Calculated properties

gas-phase dissociation Mo(NtBu)Br → Mo(NtBu) + Br; B2GP-PLYP-D3(BJ)//ωB97X-D3(BJ) (remark: not checked against measurements; a ground state's spin is unsure; spin-contaminated); BDE at 0 K: 4.48 eV
unimolecular gas-phase decomposition of Ti(OH)₃ to Ti(OH)₂ + OH; CCSD(T)//ωB97X-D3(BJ) (remark: not checked against measurements); BDE at 0 K: 5.23 eV
the gas-phase dissociation GaMe2F → GaMe2 + F; PBE0-D3(BJ)//ωB97X-D3(BJ) (remark: not checked against measurements); BDE at 0 K: 5.66 eV
GeH₂I + H channel of gas-phase GeH₃I dissociation; r2SCAN-D4//ωB97X-D3(BJ) (remark: not checked against measurements); BDE at 0 K: 3.30 eV
gas-phase dissociation Fe(dmbd)(CO)2 → Fe(dmbd)(CO) + CO, dmbd: 2,3-dimethylbutadiene; ωB97M-V//ωB97X-D3(BJ) (remark: not checked against measurements; a ground state's spin is unsure; spin-contaminated); BDE at 0 K: 1.15 eV
gas-phase dissociation SiMe → Si + CH3; ωB97M-V//ωB97X-D3(BJ) (remark: not checked against measurements); BDE at 0 K: 3.03 eV
gas-phase dissociation Htfac → tfac + H, parent molecule: trifluoroacetylacetone (enol), tfac: the neutral radical of the trifluoroacetylacetonato ligand; B2GP-PLYP-D3(BJ)//ωB97X-D3(BJ) (remark: not checked against measurements); BDE at 0 K: 4.10 eV
TiF + F channel of gas-phase TiF₂ dissociation; B2GP-PLYP-D3(BJ)//ωB97X-D3(BJ) (remark: not checked against measurements); BDE at 0 K: 6.45 eV
the gas-phase dissociation iPrCpH → C7H9 (SMILES C[CH]C1=CC=CC1) + CH3, parent molecule: 1-isopropylcyclopentadiene; B2GP-PLYP-D3(BJ)//ωB97X-D3(BJ) (remark: not checked against measurements; spin-contaminated); BDE at 0 K: 2.86 eV
gas-phase dissociation NMe2 → MeN=CH2 + H, parent molecule: dimethylaminyl radical; ωB97M-V//ωB97X-D3(BJ) (remark: not checked against measurements); BDE at 0 K: 1.46 eV
the gas-phase dissociation InH3(AsH3) → InH2(AsH3) + H; r2SCAN-D4//ωB97X-D3(BJ) (remark: not checked against measurements); BDE at 0 K: 2.97 eV
gas-phase dissociation Et2S2 → CH3CHSSCH2CH3 + H, parent molecule: diethyl disulfide; ωB97M-V//ωB97X-D3(BJ) (remark: not checked against measurements); BDE at 0 K: 3.97 eV
CFBr₂ + H channel of gas-phase CHFBr₂ dissociation; B2GP-PLYP-D3(BJ)//ωB97X-D3(BJ) (remark: not checked against measurements); BDE at 0 K: 4.02 eV
RuF₃ + O channel of gas-phase RuOF₃ dissociation; ωB97M-V//ωB97X-D3(BJ) (remark: not checked against measurements); BDE at 0 K: 3.73 eV
gas-phase dissociation Ga(C5Me5)Me2 → Ga(C5Me5)Me + CH3; ωB97M-V//ωB97X-D3(BJ) (remark: not checked against measurements); BDE at 0 K: 3.03 eV
the gas-phase dissociation Nb(vinyl)Cl4 → Nb(vinyl)Cl3 + Cl; r2SCAN-D4//ωB97X-D3(BJ) (remark: not checked against measurements); BDE at 0 K: 3.32 eV
the gas-phase dissociation FeCp(NH2) → FeCp + NH2; PBE0-D3(BJ)//ωB97X-D3(BJ) (remark: not checked against measurements; a ground state's spin is unsure); BDE at 0 K: 3.53 eV
TaClBr₃ + Cl channel of gas-phase TaCl₂Br₃ dissociation; PBE0-D3(BJ)//ωB97X-D3(BJ) (remark: not checked against measurements); BDE at 0 K: 3.56 eV
the gas-phase dissociation SbO2 → SbO + O; B2GP-PLYP-D3(BJ)//ωB97X-D3(BJ) (remark: not checked against measurements); BDE at 0 K: 2.89 eV
unimolecular gas-phase decomposition of MoO(OH) to MoO + OH; ωB97M-V//ωB97X-D3(BJ) (remark: not checked against measurements); BDE at 0 K: 4.95 eV
the gas-phase dissociation CrO2F2 → CrO2F + F; ωB97M-V//ωB97X-D3(BJ) (remark: not checked against measurements; unsure, as CCSD(T) disagrees; the double hybrid and the other functionals disagree); BDE at 0 K: 4.06 eV
the gas-phase dissociation TaCl(OEt) → Ta(OEt) + Cl; B2GP-PLYP-D3(BJ)//ωB97X-D3(BJ) (remark: not checked against measurements; a ground state's spin is unsure; spin-contaminated); BDE at 0 K: 5.48 eV
HCHO + F channel of gas-phase CH₂FO dissociation, parent molecule: fluoromethoxy radical; B2GP-PLYP-D3(BJ)//ωB97X-D3(BJ) (remark: not checked against measurements); BDE at 0 K: 1.76 eV
Rh(CO)₄ + H channel of gas-phase RhH(CO)₄ dissociation; B2GP-PLYP-D3(BJ)//ωB97X-D3(BJ) (remark: not checked against measurements); BDE at 0 K: 2.86 eV
the gas-phase dissociation NbCl5 → NbCl4 + Cl; B2GP-PLYP-D3(BJ)//ωB97X-D3(BJ) (remark: not checked against measurements); BDE at 0 K: 3.01 eV
gas-phase dissociation SiMe3(NEtMe) → SiMe3 + NEtMe; r2SCAN-D4//ωB97X-D3(BJ) (remark: not checked against measurements); BDE at 0 K: 3.66 eV
gas-phase dissociation HCOOMe → OCH3 + HCO, parent molecule: methyl formate; B2GP-PLYP-D3(BJ)//ωB97X-D3(BJ) (remark: not checked against measurements); BDE at 0 K: 4.18 eV
TiCl + Br channel of gas-phase TiClBr dissociation; PBE0-D3(BJ)//ωB97X-D3(BJ) (remark: not checked against measurements); BDE at 0 K: 4.31 eV
GeHF₂ + F channel of gas-phase GeHF₃ dissociation; PBE0-D3(BJ)//ωB97X-D3(BJ) (remark: not checked against measurements); BDE at 0 K: 5.28 eV
gas-phase dissociation SiMe3(Me-amd) → SiMe2(Me-amd) + CH3, Me-amd: N,N'-dimethylacetamidinato; B2GP-PLYP-D3(BJ)//ωB97X-D3(BJ) (remark: not checked against measurements); BDE at 0 K: 3.51 eV
gas-phase dissociation SeCl(NEtMe) → SeCl + NEtMe; r2SCAN-D4//ωB97X-D3(BJ) (remark: not checked against measurements); BDE at 0 K: 2.17 eV
gas-phase dissociation Sn(CH2tBu)Cl3 → SnCl3 + CH2tBu; PBE0-D3(BJ)//ωB97X-D3(BJ) (remark: not checked against measurements); BDE at 0 K: 2.77 eV